BeHg3O4 (I-42m, tetragonal); PET-OMat-S (machine-learned potential); lowest optical phonon at the zone centre (negative if imaginary): 30.74 cm⁻¹
Rb2Mg2SbBi (P4mm, tetragonal), -1% [001] uniaxial strain; DFT-PBE; lowest optical phonon at the zone centre (negative if imaginary): 55.55 cm⁻¹
GaS, two-dimensional (2D) nanosheet, biaxial in-plane strain ε = +2.4%; WC; lowest optical phonon at the zone centre (negative if imaginary): 66.23 cm⁻¹
Ba4ZrSn3O12 (Im-3m, cubic); SevenNet-0 (machine-learned potential); lowest optical phonon at the zone centre (negative if imaginary): 77.28 cm⁻¹
Hf4S5TeSe2 (Cm, monoclinic); PET-MAD-S 1.6 (machine-learned potential); lowest optical phonon at the zone centre (negative if imaginary): 54.07 cm⁻¹
Pt2Pb7Sn (Cm, monoclinic); PET-OMAD-S (machine-learned potential); lowest optical phonon at the zone centre (negative if imaginary): 37.81 cm⁻¹
CrIr3 (Pm-3m, cubic); DFT-PBEsol; lowest optical phonon at the zone centre (negative if imaginary): 125.7 cm⁻¹
ordered Sc0.5In0.5N (R-3m, rhombohedral); DFT-PBEsol; lowest optical phonon at the zone centre (negative if imaginary): 133.3 cm⁻¹; mean electronic relative permittivity: 9.087